First-principles data

Formula	Space group	Case	Theory	Result
tetragonal Ca<sub>5</sub>Sr<sub>4</sub>Ba<sub>4</sub>(101) surface	I4/m, no. 87	t<sub>film</sub> = 5.5 Å	DFT (r2SCAN)	WF 2.34 eV
orthorhombic ordered In<sub>0.25</sub>Ga<sub>0.75</sub>P<sub>0.75</sub>As<sub>0.25</sub>	Amm2, no. 38	neutral As-site vacancy, relative to the pure elements, supercell of 32 atoms	DFT (r2SCAN)	defect formation energy 3.82 eV